Computed values

- HfGeO4 (I41/a), Br substituting for O, 1 in 16: r2SCAN+D3(BJ)-ATM theoretical largest eigenvalue gap in the neighborhood of the Fermi level 2.301 eV, theoretical electronic gap between occupied and empty levels 0.722 eV
- yavapaiite-type SrGeP2O8 (C2/m): HLE16 theoretical largest eigenvalue gap in the neighborhood of the Fermi level 4.851 eV, theoretical electronic gap between occupied and empty levels 4.851 eV